Computed values

Task: estimate the DFT (r2SCAN) result for CuAu-ordered Ga2PAs (space group P-4m2).
Answer: volume 21.5 Å³ per atom